* orthorhombic BaSrZr₂O₆ (Amm2, No. 38): PBEsol V/N 14.3 Å3/atom